First-principles data

Q: What does DD-PBE0 on HSE06 geometries give for a copper interstitial next to carbon on the oxygen site in monoclinic hafnia [P21/c, monoclinic] (S = 1/2 center of charge 0 and roughly C1 symmetry, on the O site coordinated by 4 Hf at 2.20 Å on average)?
A: The total carbon spin population is 0.61 electrons, the total copper spin population is 0.11 electrons, the total hafnium spin population is 0.10 electrons and the total oxygen spin population is 0.17 electrons.

Task: estimate the PBEsol on HSE06 geometries result for a hafnium monovacancy next to tungsten on the hafnium site in HfZrO4 (HZO) [Pc, monoclinic] (polar orthorhombic phase, alternating Hf/Zr (001) layers, charge state -1, S = 1/2, approximately C1 symmetry) (remark: this charge is never the stable one).
Answer: total hafnium spin population -0.01 electrons, total oxygen spin population 1.02 electrons, total tungsten spin population 0.00 electrons and total zirconium spin population 0.00 electrons